the study of a defect in HSE06 (with r²SCAN's lattice and size correction) run on BeSe (space group R3m), Br on Se's site finished: E_C − E_D for Br (HSE06) = 0.61 eV, defect acceptor ionization energy E_A − E_V calculated with HSE06 = 3.19 eV, HSE06-calculated depth ΔE of the deepest defect level from the closer of E_c and E_v = 0.61 eV
r²SCAN+rVV10 run on Rb₃Mg₃CH₃Cl₈ (space group Pmm2) finished: ΔH_f = -1.75 eV atom⁻¹
r²SCAN+rVV10 run on Hg₃As₄O₁₂I₂ (space group C2/m) finished: net magnetic moment μ = 0.00 μB/atom
r2SCAN run on (001) barium indate surface (space group I4₁22) finished: surface formation energy = 0.79 J/m²
r2SCAN run on PdTe₃ (space group R3̄m) finished: density = 7.71 g cm⁻³, signed distance to the hull of all other phases (positive above) = 70 meV/atom, cohesive energy (E_coh) = 2.91 eV atom⁻¹, electronic DOS g(E_F) = 0.57 per eV per atom
r2SCAN run on (110) MgCuGa₂ surface (space group P4/mmm) finished: surface formation energy = 0.72 J/m²
HSE06 run on NaGe₁₀MoTe₈Se₄ (space group P3m1) finished: calculated band gap = 0.55 eV
LDA run on (101̄0) TlScHf₂N₂ surface (space group P6₃/mmc) finished: electron work function = 3.78 eV
r²SCANh run on TiTa₂Sb(PO₄)₆ (space group R3) finished: ΔH_f = -2.58 eV atom⁻¹
HSE06 run on In₃BO₆ (space group Pnma) finished: atomic volume = 11.6 Å³ per atom
r2SCAN run on SrPtHg3Te (space group Cmcm) finished: net magnetic moment μ = 0.00 μB/atom
r²SCAN+rVV10 run on HfNiGe (space group Pnma) finished: ΔH_f = -0.80 eV atom⁻¹
r²SCAN+rVV10 run on FeAs2 (space group Pnnm) finished: net magnetic moment μ = 0.00 μB/atom
r²SCAN+rVV10 run on (310) Ca₄LaAsTe₄ surface (space group I4/m) finished: surface formation energy = 0.51 J/m²
r2SCAN run on AcSi (space group Cmcm) finished: G = 38 GPa, E-modulus = 93 GPa
r2SCAN run on Y₅Pd₁₃ (space group Pm) finished: atomic volume = 18.5 Å³ per atom
r2SCAN run on Fe3Al4N5 (space group C222) finished: G = 88 GPa, E-modulus = 227 GPa
r2SCAN run on Y₃AuO₆ (space group P1̄) finished: atomic volume = 13.6 Å³ per atom
r2SCAN run on Mn₅Fe₂ (space group C2/m) finished: net magnetic moment μ = 0.00 μB/atom
r²SCAN+rVV10 run on (010) MgIn₂SnN₄ surface (space group Pc) finished: surface formation energy = 1.55 J/m²
r2SCAN run on KNa₇Ba₄Mg₄(PO₄)₈ (space group P1), metal: Na finished: cathodic limit vs. Na = 0.84 V, specific capacity for the first step of reduction by sodium = 47 mAh/g, anodic limit vs. Na = 3.66 V, theoretical Na capacity of the first oxidation plateau = 47 mAh/g
r²SCAN+rVV10 run on Ca₆Bi₂S₉ (space group P3̄1m) finished: calculated direct band gap = 2.70 eV
learned potential, on a structure that it relaxed and DFT didn't run on (0001) NaY₂BiS₂ surface (space group P3̄m1) finished: ΔE_H* (MLFF energy and relaxation, not DFT-relaxed) = 0.74 eV
r2SCAN run on Sr2Pt(OH)2S2 (space group C2/m) finished: G = 14 GPa, E-modulus = 39 GPa